{"formula": "rhombohedral PbB2ZrO6", "sg": "R-3", "xc": "MACE-MPA-0 (machine-learned potential)", "atomic volume [Å³/atom]": 12.8}
{"formula": "ZnVO3", "sg": "R-3", "xc": "r2SCAN", "atomic volume [Å³/atom]": 10.1}
{"formula": "rhombohedral InAlSb2", "sg": "R3m", "case": "(0001) in-plane biaxial strain of -1%", "xc": "r2SCAN", "remark": "doubtful", "average electron effective mass [m₀]": 0.06}
{"formula": "orthorhombic MnFe6Co", "sg": "Pmm2", "xc": "MEAM (force field)", "remark": "without LO-TO splitting", "highest-frequency Γ mode without LO–TO splitting [cm^-1]": 298}
{"formula": "In4Se3", "sg": "Pnnm", "case": "+5.4% shear strain between [010] and [001]", "xc": "HSE06", "mean nearest-neighbour (NN) spacing [angstrom]": 2.711, "smallest first-neighbour distance of indium [angstrom]": 2.635, "maximum distance from In to its first-shell neighbors [angstrom]": 3.605}
{"formula": "monoclinic NbPtS4", "sg": "P2/m", "xc": "LDA", "remark": "doubtful: it includes the strain energy of another functional's geometry", "formation energy from the elements [eV/atom]": -0.69}
{"formula": "trigonal Cd6S5Se", "sg": "P31m", "xc": "PET-OMat-S (machine-learned potential)", "wavenumber of the lowest-lying optical phonon at the Brillouin zone centre (negative if imaginary) [cm^-1]": 41.83}
{"formula": "tetragonal mercuric tungstate", "sg": "I4_1/a", "xc": "BEEF-vdW", "average electron effective mass [m₀]": 0.61}
{"formula": "trigonal Ga8P4As3Sb", "sg": "P3m1", "xc": "LDA", "remark": "doubtful: it includes the strain energy of another functional's geometry", "formation energy from the elements [eV/atom]": -0.29}
{"formula": "rhombohedral Hg4SeS", "sg": "R-3m", "xc": "MACE-MPA-0 (machine-learned potential)", "wavenumber of the lowest-lying optical phonon at the Brillouin zone centre (negative if imaginary) [cm^-1]": -46.79}
{"formula": "trigonal B4NP2Sb", "sg": "P3m1", "xc": "r2SCAN", "atomic volume [Å³/atom]": 11.9}
{"formula": "monoclinic KrF3", "sg": "P2_1/c", "case": "under 0.5 GPa pressure", "xc": "r2SCAN+D3(BJ)", "wavenumber of the lowest-lying optical phonon at the Brillouin zone centre (negative if imaginary) [cm^-1]": 36.42}